At the PET-OMat-S (machine-learned potential) level, tetragonal HgSc₂Se₄ (P4̄2m) shows a heat of formation of -1.06 eV/atom.
According to r2SCAN, tetragonal CaWO₄ (calcium tungstate) (I4₁/a) has a heat of formation of -2.88 eV/atom. Experimentally, CaWO4 (I41/a) has a formation enthalpy of -1641 kJ/mol (tetragonal).